[r²SCAN+rVV10] amorphous C96H54 (a-C:H, [H] = 36 at.%), reaction C=C + HBr → C(Br)-CH of one molecule with one C=C bond, at one 1.35 Å bond picked for a low transition state, with the attacked C bonded to 1 H and 2 C, and the double bond's other C to 1 H and 2 C at angles of 118° and 125° to the bond, in the product (remark: the glass is a bond-switching model): Bader charge on the attacked C atom = 0.00 e, q_Bader of the double bond's other C = 0.03 e, partial charge (Bader) on the molecule's Br = -0.19 e, Bader effective charge of the H atom that undergoes transfer = 0.02 e